Simulation summary

Formula & Method & Minimum atom–atom distance between film and substrate [Å] & Interface dipole [eV] \\
\hline
CoGa(110) on top of AlAs(110) & r2SCAN+rVV10 & 2.43 & 0.807 \\